Computed values

crystal, case, functional, "d_TS(Ta-Br), breaking bond [Å]", modulus of the imaginary harmonic frequency of the transition structure on a rigid slab [cm^-1], net Bader charge of the adsorbate at the transition state [e], zero-point vibrational energy correction to the forward reaction barrier [eV]
Ta–Br bond cleavage in TaBr* on Al-terminated Al₃Ta(110) precovered to 2.9 I per nm², surface cell area 1.4 nm², rev-vdW-DF2, 3.48, 33, -0.38, -0.01